DFT results

Na4HgAs2 (space group R-3m, no. 166) by r²SCAN+rVV10 => ΔHf -0.5 eV per atom
Pb2TeO5 (space group C2/c, no. 15) by DFT (r2SCAN) => ΔHf -1.3 eV per atom
Ti3AuIn2 (space group P4/mmm) by DFT (r2SCAN) => ΔHf -0.3 eV per atom
DyNiSi2 (space group Cmcm, no. 63) by DFT (r2SCAN) => ΔHf -0.9 eV per atom
MoSe4I (space group P-1) by r²SCAN+rVV10 => ΔHf -0.4 eV per atom
Ti4In3Ga (space group P4/mmm) by DFT (r2SCAN) => ΔHf -0.3 eV per atom
Cs2PmTbO4 (space group P2/m, no. 10) by DFT (r2SCAN) => ΔHf -2.8 eV per atom
Mn2Pd4AlSn (space group R-3m, no. 166) by DFT (r2SCAN) => ΔHf -0.6 eV per atom
BaUP2S8 (space group P42/mbc, no. 135) by r²SCAN+rVV10 => ΔHf -1.1 eV per atom
C6H6AgClO4 (space group Cmcm, no. 63) by r²SCAN+rVV10 => ΔHf -0.1 eV per atom
KHfPS5 (space group C2/m, no. 12) by r²SCAN+rVV10 => ΔHf -1.2 eV per atom
LaAgTe2 (space group Amm2, no. 38) by r²SCAN+rVV10 => ΔHf -1.1 eV per atom
K3ScZr2S6 (space group C2/m, no. 12) by DFT (r2SCAN) => ΔHf -1.8 eV per atom
OsSi2 (osmium disilicide) (space group Cmce, no. 64) by DFT (r2SCAN) => ΔHf -0.5 eV per atom; vs experiment: formation enthalpy = -24.6 kcal/mol (298 K)
C11H8N2OPbS (space group P-1) by r²SCAN+rVV10 => ΔHf -0.1 eV per atom
Dy2Te4O11 (space group C2/c, no. 15) by DFT (r2SCAN) => ΔHf -2.0 eV per atom